Q: What does r2SCAN meta-GGA give for an O atom (bonded to 3 In and 1 Ga; to 2 In, 1 Ga and 1 Zn without the defect; 2.79 Å from the defect) at an O vacancy holding two H (charge 0; as two H on metals; the missing O was bonded to 1 In, 1 Ga and 1 Zn; nearest metals Zn at 1.5 Å, Ga at 2.0 Å, In at 2.2 Å, Ga at 2.8 Å and Zn at 3.7 Å) in amorphous In-Ga-Zn-O (In:Ga:Zn = 2:1:1) (remark: not checked against measurements; a learned potential made the glass; with the core hole its sign may differ)?
A: The initial-state O 1s binding energy relative to the average for oxygen in the defect-free film is -0.01 eV and the ΔEB(O 1s, initial state) with respect to the same site in the defect-free cell is -0.30 eV.

Task: estimate the r2SCAN meta-GGA result for H interstitial defect in a low-density amorphous InGaZnO4 network (5.53 g cm⁻³) (mean over samples, Fermi level at the conduction band minimum, against ½H2) (remark: a learned potential made the glass; not checked against measurements).
Answer: formation energy E^f[X^q] of the lowest-energy site, q = +1 -1.18 eV and minimum formation energy across sites in the -1 charge state, excluding non-hydride configurations at -1 0.60 eV

Task: estimate the HSE06 on r2SCAN geometries result for an O atom (neighbours Zn at 1.86 Å (which has 3 O), Zn at 2.03 Å (5 O), In at 2.18 Å (6 O), In at 2.22 Å (6 O); 3.01 Å from the defect) at an O vacancy holding one H (charge +1; as H on metal; the missing O was bonded to 1 Ga and 2 Zn; nearest metals Ga at 1.9 Å, Zn at 2.0 Å, Zn at 2.3 Å, In at 3.0 Å and Ga at 3.4 Å) in amorphous In-Ga-Zn-O (In:Ga:Zn = 5:1:3) (remark: such values missed their lab check; a learned potential made the glass; the sign means little, as η is near 1).
Answer: oxygen-17 quadrupolar coupling C_Q 2.97 MHz and asymmetry parameter of the nuclear quadrupole interaction 0.89

Q: What does HSE06 (relaxed in HSE06) give for an interstitial H2O (molecular or as 2 OH) in a-In-Ga-Zn-O with In:Ga:Zn = 5:1:6 (at a site beside a void where it rests at charge 0 as two hydroxyls, with O bonded to Zn at 1.99 Å, In at 2.30 Å, In at 2.47 Å, and O bonded to Zn at 2.01 Å, Zn at 2.03 Å, In at 2.16 Å) (remark: a learned potential made the glass; not checked against measurements, and a related check on crystals missed; one site in one model)?
A: The reaction energy for dissociation of the molecule into two hydroxyls is -0.55 eV.

Q: What does HSE06-D3//r2SCAN+rVV10 give for InCl3 on the bare (101) surface of anatase TiO2 (not dissociated, surface concentration 0.86E14 cm-2) (remark: not checked against measurements; counts from the monomer, though the vapour can be largely dimers)?
A: The adsorption energy, negative when adsorption is favourable is -2.38 eV.

Q: What does HSE06 hybrid DFT give for a H_i-F_O pair in monoclinic HfO2 (#14) (charge -1, spin 1/2, on the O site with 3 Hf at a mean 2.08 Å, about C1 symmetry, nucleus: H with 2 Hf at 2.00 to 2.05 Å, 1 F at 2.14 Å and 3 O at 2.20 to 2.25 Å, part of the defect, 3.11 Å from the atom with the most spin) (remark: this charge is never the stable one)?
A: The ¹H principal hyperfine coupling constant (smallest in magnitude) is -1.06 MHz, the middle principal ¹H HFC value by magnitude is -1.34 MHz and the ¹H HFC Azz (principal value of largest magnitude) is 1.61 MHz.

Task: estimate the PBEsol on rescaled r2SCAN geometries result for a freestanding NW (wire axis ∥ [0001], D = 1.24 nm) of hexagonal Os (#194) (37-atom repeat unit) (remark: functionals differ widely on its moments).
Answer: g(EF), electronic density of states per atom at the Fermi level 1.34 states/(eV atom)

Task: estimate the DD-r2SCAN result for Sc on Si's site in diamond cubic Si (Fd-3m) (net spin 0 μB at charge +1 and 1 μB at charge 0, in a metastable form at charge +1) (remark: one charge would lose its carrier to a band; the carrier changes its orbital on the way; from an extrapolated curve; such barriers missed their lab check, and real ones can be far lower).
Answer: Eb (Marcus), hole capture, q = 0 0.08 eV

Task: estimate the RPBE//r2SCAN+rVV10 result for the etch step (*O)3Si(SH) + HCl(g) → (*O)3SiCl + H2S(g) (HCl replacing SH) on α-cristobalite SiO2(101) surface with 4.9 single silanols/nm² (1.63 nm² supercell) (remark: r2SCAN+rVV10 missed its lab check on barriers; a higher saddle may lie on the way; a lower path may exist; the saddle covers only a later part of the step).
Answer: Ea (from the adsorbed state) 1.44 eV, ΔE‡ measured from the separated reactants 1.28 eV and overall barrier height (greatest energy of any state above any preceding one, desorption steps included) 1.44 eV

Q: What does ωB97M-V/SMD//B3LYP-D4 with 12 explicit outer waters and a learned potential's vibrations give for the aqueous conversion of [Zn(C6H4O2)(OH)(H2O)]⁻ (tetrahedral, singlet, ligand bound by 2 phenolic O) to [Zn(C6H4O2)(OH)(H2O)2]⁻ (trigonal bipyramidal, singlet, ligand bound by 2 phenolic O) (balanced by liquid water; ligand, in any protonation state: catecholate) (remark: not checked against measurements; unsure by about 10 kJ/mol)?
A: The standard free energy change ΔG° at 25 °C is 2.0 kJ/mol.

Q: What does HSE06 hybrid DFT give for W_Ga in wurtzite GaN (spin-polarized, total moment 0 μB at charge state +3 and 1 μB at charge state +2) (remark: such energies were too low in their lab check)?
A: The vertical emission energy for radiative electron capture at charge state +3 is 1.11 eV, the vertical optical transition energy for electron ionization at q = +2 is 2.40 eV, the photon energy of vertical emission on hole capture at charge +2, if radiative is 0.81 eV and the optical ionization energy (vertical) for hole detrapping from charge +3 is 2.10 eV.

Task: estimate the r2SCAN+rVV10 result for SiMe4 adsorbed on a free sheet of graphene (coverage 0.77 per nm², intact).
Answer: surface deformation energy 0.00 eV, energy cost of distorting the adsorbate from its free geometry to its adsorbed geometry 0.00 eV, interaction energy of adsorbate and substrate frozen in their adsorbed geometries -0.33 eV and ΔEc,nl on adsorption (nonlocal dispersion term) -0.24 eV

Q: What does rev-vdW-DF2//r2SCAN+rVV10 give for the reaction Ru(tmm)(CO)3 → Ru(tmm)(CO)3* (between the inhibitors; Ru(tmm)(CO)3 = tricarbonyl(trimethylenemethane)ruthenium) at a full inhibitor layer of (dimethylamino)trimethylsilane (bound by SiMe3(NMe2) → SiC5H14N* + ½ H2; 1.9 per nm²) on clean (0001) surface of ruthenium (1.57 nm² surface unit cell) (remark: not checked against measurements; the inhibitors move aside, over an unknown barrier; the top may be a constrained point on the way into the layer)?
A: The transition-state energy referenced to the reactants at infinite separation is 1.13 eV and the activation barrier relative to the adsorbed state is 1.08 eV.

Q: What does rev-vdW-DF2 give for a fully strained (unrelaxed in-plane) epitaxial Mo layer on Ir(100) (remark: the same calculation in r2SCAN+rVV10 missed its lab check on wetting)?
A: The layer 1 addition energy per atom, relative to the equilibrium bulk metal (negative: wets) is -0.01 eV, the energy change per atom on transferring metal from its unstrained bulk to monolayer 2 is 0.04 eV, the energy change per atom on transferring metal from its unstrained bulk to monolayer 3 is 0.42 eV, the excess surface energy of the monolayer-covered substrate over the bare substrate, bulk-metal reference is -0.03 J/m^2, the Eb per atom at 1 ML vs. free atoms (positive = bound) is 6.77 eV and the energy of the substrate-capped first monolayer relative to the uncapped overlayer, per film atom is -0.86 eV.

Task: estimate the PBE0-D3(BJ)/SMD//B3LYP-D4 result for the aqueous cleavage of the In-O bond of In(OH)2(H2O)-OZn(OH)(H2O)2 (a cluster model of an oxide of In, Ga, Zn or Sn, such as IGZO or ITO) by HF2⁻ (3 additional explicit water molecules, 1 M etchant, pathway in which the metal first binds the incoming group) (remark: this method missed its lab check; includes the metal's uptake of water; the metal may hold too few waters; forms with a further bridge, which can be much lower, were left out).
Answer: relative Gibbs energy of the pre-reactive complex (25 °C, separated reactants as zero) -16.1 kJ/mol, ΔG of TS1 for In-F bond formation at 25 °C with respect to the separate reactants 6.9 kJ/mol, Gibbs energy change at 25 °C from the separated reactants to the first intermediate (bond uncleaved, metal bearing a new group other than water) -33.3 kJ/mol, Gibbs free energy of TS2 (In–F bond formation) relative to the separated reactants at 25 °C -8.7 kJ/mol, second-intermediate free energy referenced to the free reactants (bond not yet broken, entering group other than water bonded to the metal, 25 °C) -38.1 kJ/mol and G(TS3, 2 H transfers) − ΣG(isolated reactants) at 25 °C -12.0 kJ/mol

Q: What does r2SCAN with semicore states give for an O atom (bonded to 1 Ga and 3 Zn at 1.85 to 2.12 Å) in amorphous Ga-Zn-O with Ga:Zn = 1:5 (quenched, defect-free, sample ID 2) (remark: such values missed their lab check; a learned potential made the glass)?
A: The oxygen-17 quadrupolar coupling C_Q is -3.87 MHz.

Q: What does HSE06 (relaxed in HSE06) give for a-In-Ga-O (In:Ga = 1:2) containing an O_i defect (site with a peroxo group for q = 0, binding Ga (1.83 Å) and In (2.26 Å) through one O, and two In (2.14, 2.45 Å) through the other) (remark: a learned potential made the glass; not checked against measurements, and a related check on crystals missed; one site in one model; includes a lasting rearrangement of the glass)?
A: The charge-state transition level (0/-) under the CBM is 0.89 eV, the charge-state transition level (-/2-) under the CBM is 1.52 eV, the charge-state transition level (0/2-) referenced to the VBM is 1.64 eV, the charge-state transition level (0/-) referenced to the VBM is 1.95 eV and the charge-state transition level (-/2-) referenced to the VBM is 1.33 eV.

Task: estimate the rev-vdW-DF2 result for the reaction (CH3)3CNH2* → (CH3)3CNH* + H* on W(110).
Answer: breaking N-H bond distance at the TS 1.34 Å, TS imaginary mode frequency with a frozen slab (absolute value) 1291 cm^-1, net Bader charge of the adsorbate at the transition state -0.32 e and ΔE_ZPE‡ for the forward reaction -0.19 eV

Q: What does DD-PBE0 on HSE06 geometries give for Mg on Si's site next to a vacancy of C in 4H-SiC (P63mc) (4H polytype, charge -1, spin 1/2, on the hexagonal site of C and the quasi-cubic site of Si, about Cs symmetry, nucleus: Si with 3 C at 1.88 Å, with the most spin)?
A: The atomic spin population (Voronoi partitioning) is 0.376 electrons.

Q: What does ωB97M-V//r2SCAN+rVV10 give for the reaction MoOCl4 → MoOCl3* + Cl* on amorphous WO3 with 4.1 × 10¹⁴ OH/cm² (model of W native oxide) (1.46 nm² surface unit cell) (remark: r2SCAN+rVV10 missed its lab check on barriers; one patch of a glass that a learned potential made)?
A: The activation barrier relative to the adsorbed state is 0.83 eV and the transition-state energy referenced to the reactants at infinite separation is -0.21 eV.

Task: estimate the r2SCAN+rVV10//rev-vdW-DF2 result for the loss of the I ligand (Al(acac)I* → Al(acac)* + I*) over Al/Rh-terminated RhAl(110) (acac: acetylacetonate) (remark: the same calculation in rev-vdW-DF2 missed its lab check; a pose with a barely broken bond is lower; an earlier saddle may be higher; the top lies below the separated reactants or products).
Answer: forward activation barrier from the adsorbed reactant -0.07 eV

Task: estimate the LAK on r2SCAN geometries result for an O atom (bonded to 1 In, 1 Ga and 1 Zn; 2.50 Å from the defect) at an O vacancy holding one H (charge -1; as H on metal; the missing O was bonded to 1 In, 1 Ga and 2 Zn; nearest metals Ga at 1.5 Å, Zn at 1.9 Å, Zn at 2.6 Å, In at 2.7 Å and Ga at 3.6 Å) in amorphous In-Ga-Zn-O (In:Ga:Zn = 1:3:2) (remark: such values missed their lab check; a learned potential made the glass; it may ionize in a larger cell; metals trap two of the electrons, and in HSE06 such forms are almost never as stable as charge +1).
Answer: oxygen-17 quadrupolar coupling C_Q 4.20 MHz

Q: What does PBE0-D3(BJ)//ωB97X-D3(BJ) give for the Nb(C2H5)Cl4···Zn(C2H5)Cl product complex formed by gas-phase ligand exchange between NbCl5 and Zn(C2H5)2 (in the singlet electronic state) (remark: not checked against measurements)?
A: The ΔH_298 with respect to the isolated reactants is -111.2 kJ/mol.

Task: estimate the HSE06 hybrid DFT result for the N_O defect in a-In-Ga-Zn-O with a cation ratio of In:Ga:Zn = 2:1:2 (original local environment of the O site: 1 Ga at 1.94 Å, 2 Zn at 1.98 and 1.99 Å, 1 In at 2.22 Å) (remark: a learned potential made the glass; not checked against measurements, and a related check on crystals missed; one site in one model).
Answer: V_O filling energy per ½N2 (charge 0 vacant, -1 occupied, εF at the CBM, negative if energy is released) -0.19 eV and V_O filling energy per ½N2 (charge +2 vacant, -1 occupied, εF at the CBM, negative if energy is released) -0.33 eV